Computed values

LaAu4Cd2 (space group I4/mmm) was studied in r2SCAN, where its volume equals 20.8 Å³ per atom. Within r2SCAN, TlLuBeF6 (space group P21/m) is found to have a volume of 13.4 Å³ per atom. Within r2SCAN, AuCoHf₄P₂ (space group Pm, no. 6) is found to have a volume of 17.2 Å³ per atom. RaCs₂Br₄ (space group I4̄2d, no. 122) was studied in r2SCAN+rVV10, where its volume equals 39.3 Å³ per atom. Within r2SCAN, Ti3NiIr2Zn2Al (space group Amm2) is found to have a volume of 14.5 Å³ per atom. Within r2SCAN, MgCaBa₂ (space group P4mm, no. 99) is found to have a volume of 48.7 Å³ per atom. Within r2SCAN+U+rVV10, MnTlNa₂Cl₈ (space group P1̄, no. 2) is found to have a volume of 24.8 Å³ per atom. Within r2SCAN, ZnRhNi₆ (space group Fmmm, no. 69) is found to have a volume of 11.3 Å³ per atom. Within r2SCAN, RhNi₃CaC (space group P6/mmm, no. 191) is found to have a volume of 12.6 Å³ per atom. LaAgAl2Si (space group I4mm) was studied in r2SCAN, where its volume equals 20.2 Å³ per atom. Within r2SCAN, AlZn₃Ca₂ (space group P6₃/mmc, no. 194) is found to have a volume of 19.9 Å³ per atom. Within r2SCAN, KPN₂ (space group I4̄2d, no. 122) is found to have a volume of 12.4 Å³ per atom.